DFT results

According to DFT (PBEsol), LiNbO3-type ZnSnO3 in R3c has a calculated smallest direct gap of 1.201 eV. Experimentally, ZnSnO3 (R3c) has a band gap of 3.4 eV.
According to DFT (PBEsol), Sc2AsSbO8 in Cmmm has a formation energy of -2.3 eV per atom.